Computed values

Compound, Symmetry, Case, Theory, Result
Cu3In, No. 194, -, r²SCAN, shear modulus G 37.2 GPa; E 102 GPa; Poisson's ratio (μ) 0.36; volumetric mass density 9.16 g/cm^3; bulk modulus 123 GPa; universal anisotropy index A^U 0.78
ScZr11, P6/mmm, -, r²SCAN, principal EFG component Vzz at the Sc site 1.15 ×10²¹ V/m²; electric field gradient asymmetry η at the scandium nucleus 0.00; magnitude of CQ(Sc) 6.10 MHz; highest nuclear quadrupole resonance frequency of scandium 1.31 MHz
Nd2AuP3, No. 62, -, r²SCAN, interband part of Im ε(ω) at a photon energy of 3 eV 15; interband part of Im ε(ω) at a photon energy of 5 eV 9.4
Ce2Ru2Sn, No. 65, 99Ru Mössbauer spectroscopy, r²SCAN, chemical isomer shift of Ru relative to ruthenium metal -0.05 mm/s; Ru quadrupole coupling constant -1.36 mm/s; principal EFG component Vzz at the Ru site -17.6 ×10²¹ V/m²; electric field gradient asymmetry η at the ruthenium nucleus 0.28
CsNaHgTe2, No. 119, -, r2SCAN+rVV10, number of electrons in occupied 5p states per Cs atom 6.0; centre of gravity of the occupied Cs 5p states with respect to the top of the valence band -8.51 eV; number of electrons in occupied 5d states per Hg atom 10; centre of gravity of the occupied Hg 5d states with respect to the top of the valence band -6.61 eV; number of electrons in occupied 5s states per Te atom 1.9; centre of gravity of the occupied Te 5s states with respect to the top of the valence band -10.35 eV
La2Pt3AuSn4, P-4m2, -, r²SCAN, average volume per atom 23.1 Å^3/atom
C6H15F4NS, No. 2, -, HSE06, theoretical band gap Eg 5.25 eV
TaMoCo6, No. 25, -, r²SCAN, resistivity–mean free path product along the worst axis 48.9 ×10⁻¹⁶ Ω m²
ZrNiRhZn, I-4m2, -, r²SCAN, resistivity–mean free path product along the worst axis 42.8 ×10⁻¹⁶ Ω m²
C14H20O5, No. 4, -, r2SCAN+rVV10, nearest-neighbour H–O distance 0.97 angstrom; nearest-neighbour C–H distance 1.08 angstrom; nearest-neighbour C–O distance 1.38 angstrom; C–C nearest-neighbor distance 1.39 angstrom
V2S3, No. 2, -, r²SCAN, density of states at the Fermi level 0.26 per eV per atom
Sm4Ge3S12, No. 161, -, r²SCAN, ΔHf -1.47 eV/atom
RbCo2Se3, No. 63, -, r²SCAN, PDOS(EF) of cobalt 3d orbitals per eV per atom of Co 0.32; PDOS(EF) of selenium 4p orbitals per eV per atom of Se 0.14
CaCuSn3, Cmmm, -, r²SCAN, L* 82; a* coordinate in CIELAB color space 0.00; color parameter b* 2; C* value in CIELAB color space 2
CrZr3Te8, No. 166, -, r2SCAN+rVV10, net magnetic moment μ 0.00 Bohr magnetons per atom
Zr4Co2Ga5, P2/m, -, r²SCAN, PDOS(EF) of zirconium 4d orbitals per eV per atom of Zr 0.60; PDOS(EF) of cobalt 3d orbitals per eV per atom of Co 0.41; PDOS(EF) of gallium 4s orbitals per eV per atom of Ga 0.027; PDOS(EF) of gallium 4p orbitals per eV per atom of Ga 0.25